DFT results

Within HSE06, the (Al_B–N_B) defect complex in h-boron nitride in P6_3/mmc (at the measured lattice, charge +1, spin 1/2, about C1 symmetry, nucleus: N with 1 N at 1.40 Å and 2 B at 1.47 to 1.52 Å, 1.4 Å from the atom with the most spin) is found to have an a_iso(¹⁴N) of 0.53 MHz, a ¹⁴N anisotropic hyperfine constant b (A∥ = a + 2b) of 5.55 MHz, a ¹⁴N quadrupole coupling constant e²qQ/h of 5.67 MHz, an electric field gradient asymmetry parameter of 0.27, a Voronoi spin population of the atom of 0.086 electrons and a s-orbital spin population in the atom's PAW sphere of 0.001 electrons.